DFT results

BeCoSi(111) surface (space group P4/nmm) / r²SCAN / work function: 4.86 eV
O₆Ru₂V (space group Pc) / r²SCAN+U / ΔEf: -1.68 eV/atom
I₂Sr (space group Pnma) / r²SCAN / ΔEf: -1.96 eV/atom; vs experiment: I2Sr (Pbca): formation enthalpy -570 kJ/mol (298 K)
O₃Te (space group C2) / r²SCAN / ε∞ (r2SCAN): 6.09
GaV2O6 (space group P21/c) / r²SCAN / largest local moment: 0.41 μ_B / volume magnetization μ0M: 0.13 T / energy by which FM order is favored over the best competing order: 7 meV per magnetic atom
GeO₂Zr₂ (space group P3̄m1) / r²SCAN / density: 6.41 g/cm³ / ΔE vs. competing phases: 225 meV atom⁻¹ / E_coh: 6.56 eV/atom / DOS(EF): 0.19 per eV per atom
Ca₃Fe₄MgSn₁₂ (space group P4₂/mmc) / r²SCAN / ΔEf: -0.11 eV/atom
Mo₂O₆Zr (space group P2₁/c) / r²SCAN / V/N: 11.4 Å3/atom
SbScSe₂ (space group P1̄) / r²SCAN+rVV10 / ΔEf: -1.25 eV/atom
BaF₆Si (space group R3̄m) / r²SCAN / shear modulus: 29 GPa / modulus of elasticity in tension: 75 GPa
Fe3RhAl4 (space group I4/mmm) / r²SCAN / shear modulus: 74 GPa / modulus of elasticity in tension: 187 GPa
Hg₂PoTe(100) surface (space group Cmmm) / r²SCAN+rVV10 / specific surface energy: 0.19 J m-2
BiCo₅Ti (space group P6₃mc) / r²SCAN / ΔEf: 0.18 eV/atom
HfMnMo₂ (space group P1) / r²SCAN / density: 10.19 g/cm³ / ΔE vs. competing phases: 65 meV atom⁻¹ / E_coh: 5.28 eV/atom / DOS(EF): 0.56 per eV per atom
BiSbSe₄ (space group P1) / r²SCAN+rVV10 / ΔEf: -0.27 eV/atom
α-OSn / r²SCAN+rVV10 / average voltage vs. Li down to 1.5 V: 1.95 V / capacity for lithium uptake on discharge to 1.5 V: 133 mAh/g / volumetric change when discharged against lithium to a 1.5 V cut-off: 24 % / fraction of the capacity that full reduction of Sn could account for: 100 %